With SevenNet-l3i5 (machine-learned potential), we obtain for Au₃Ag₅ (Pm, no. 6) a ΔEf of -0.02 eV atom⁻¹. Calculations on β-NaFeO2-type zinc germanium nitride (+3% isotropic strain within the (001) plane) with DFT-PBEsol yield a hole effective mass (harmonic mean over directions) of 0.379 m_0 and an average of the two in-plane principal stresses (tension taken as positive) of 10.60 GPa.